DFT results

WC gives Co$_{2}$FeBe (space group Fm$\bar{3}$m, #225) (remark: doubtful: it includes the strain energy of another functional's geometry) an energy of mixing ΔE$_{mix}$ (reference states: BeCo and FeCo, both in space group Pm$\bar{3}$m) of 0.133 meV atom⁻¹.